First-principles data

At the HSE06+D3(BJ) level, Sc2SSe2 [R3m] shows a CBM effective mass of 0.58 m0.
At the r²SCAN level, Rb₂TeBr₂Cl₂I₂ [C2/m] (-4.5% [010] uniaxial strain, lateral dimensions fixed) (remark: doubtful) shows a CBM effective mass of 0.45 m0.
According to GGA-PBEsol, ZnIr₂Fe [P4/mmm] (remark: not the ground state) has a lowest optical phonon frequency at Γ (imaginary shown as negative) of 95.79 1/cm.
At the MACE-MPA-0 (machine-learned potential) level, Mn₃PtCo₄ [R3m] (remark: without LO-TO splitting) shows a highest phonon wavenumber at q = 0 (without LO–TO splitting) of 227 1/cm.
At the r²SCAN level, InPd₄Ni [Cmmm] (under 3 GPa pressure) shows a unit-cell edge length a of 3.983 angstrom, a unit-cell edge length b of 11.14 angstrom, a c-axis lattice parameter of 3.979 angstrom, a crystallographic density D_x of 11.27 g/cm^3, an average nearest-neighbor distance of 2.691 angstrom and a smallest first-neighbour distance of palladium of 2.690 angstrom.
According to HSE06+D3(BJ), C₃₂H₂₆P₂O₄ [P-1] has a volume of 9.5 A^3/atom.
At the GGA-PBEsol level, Zn₂Pt₅Nb [I4/mmm] (-1% (001) biaxial strain) shows a volume of 14.6 A^3/atom.
At the HSE level, HgPb3Se2Te2 [R3m] shows a crystallographic density D_x of 8.314 g/cm^3, an average nearest-neighbor distance of 2.988 angstrom, a unit-cell edge length a of 4.434 angstrom, a c-axis lattice parameter of 43.48 angstrom and an average Hg-site bond length (6 nearest neighbors) of 3.037 angstrom.
At the vdW-DF2 level, VHf₄SSe₉ [P3m1] (constrained to the Hf₄ZrSSe₉ lattice) shows a DOS within ~0.4 eV of E_F of 0.257 states/eV per atom, a spin polarization near the Fermi level of 66.03 % and a largest single-site spin moment (m_max) of 1.614 μB.
At the TPSSh level, Lu2S2Te [Immm] (on the lattice of Y2S2Te) shows a calculated lowest direct bandgap of 2.955 eV.
At the GAM level, InSc3N4 [Imm2] (on the lattice of GaSc3N4) shows a CBM effective mass of 0.66 m0.
According to GGA-PBEsol, PbZn4Te5 [I-4m2] has a calculated band gap of 0.73 eV.
At the r²SCAN level, Zn₂CoFeV₈ [I4/mmm] (remark: doubtful) shows a bulk elastic modulus of 157 GPa.
According to r²SCAN, Ni₂PtCo₃Mn₂ [Pmm2] has a crystallographic density D_x of 10.23 g/cm^3, an average nearest-neighbor distance of 2.521 angstrom, a unit-cell edge length a of 3.451 angstrom, a unit-cell edge length b of 5.290 angstrom, a c-axis lattice parameter of 5.325 angstrom and an average Mn-site bond length (12 nearest neighbors) of 2.585 angstrom.
According to r2SCAN+D3(BJ), Sc₂CF₂ [R-3m] (remark: doubtful) has a direction-averaged hole mass m_h (harmonic mean) of 1.071 m0.
According to r²SCAN, orthorhombic MnCoSi [Pnma] (+3% biaxial strain in the (001) plane) has a magnetization M of 1.33 μ_B/atom.
According to GGA-PBEsol, MgAl2O4 [R3m] (-2.4% uniaxial strain along [11-20]) has a strain energy E_s of 4.797 meV per atom and a uniaxial stress (+ tensile, − compressive) of -6.814 GPa.
At the r2SCAN+rVV10 level, ordered Sb₂S₀.₅Se₁.₅Te [R3m] (-3% (0001) biaxial strain) shows a direction-averaged hole mass m_h (harmonic mean) of 3.064 m0.
According to GGA-PBEsol, Ge5SnS5Se [P3m1] (at 4.5 GPa) has a change in cell volume of -6.660 %.
At the GGA-PBEsol level, VPt2 [I41/amd] (on the lattice of MnPt2) shows a DOS within ~0.4 eV of E_F of 1.047 states/eV per atom.
According to r²SCAN, CaSeO₄ [I4₁/a] has a direction-averaged hole mass m_h (harmonic mean) of 6.104 m0.
At the PBEsol+SOC level, AuMn₃N [P-4m2] shows a calculated band gap of 0.00 eV.
According to HSE, HfAlNbN3 [P-3m1] (P-3m1 order with 33% unlike pairs) has a calculated band gap of 0.00 eV.
At the rVV10 level, C₆N₆Te₃ [P2₁/m] shows a volume of 16.5 A^3/atom.
According to rVV10, C₃H₆N₁₀Te₃ [P1] (under 2 GPa pressure) has a volume of 11.8 A^3/atom.
According to HSE, AuMo₄GeC₂ [P-6m2] has a DOS within ~0.2 eV of E_F of 0.396 states/eV per atom.
At the HSE level, Ir₃Ru [Pm-3m] (constrained to the FeIr₃ lattice) shows a calculated band gap of 0.00 eV.
According to r²SCAN, BiBa₄O₆ [R-3c] has a unit-cell edge length a of 10.60 angstrom, a c-axis lattice parameter of 12.97 angstrom, a crystallographic density D_x of 6.750 g/cm^3 and an average nearest-neighbor distance of 2.448 angstrom.
According to r²SCAN, Ag6Co [R-3] has a bulk elastic modulus of 108 GPa.
At the MACE-MPA-0 (machine-learned potential) level, ZrPtSi [Pnma] (+3.6% uniaxial strain along [100], other dimensions held) shows a strain energy E_s of 17.31 meV per atom and a uniaxial stress (+ tensile, − compressive) of 8.769 GPa.
According to GGA-PBEsol, Ba2RuNbO6 [P4/mmm] (P4/mmm order with 67% unlike pairs) has a magnetization M of 0.06 μ_B/atom.
According to PET-OMat-S (machine-learned potential), ZnNa₂Br₄ [Cmmm] has a lowest optical phonon frequency at Γ (imaginary shown as negative) of 28.53 1/cm.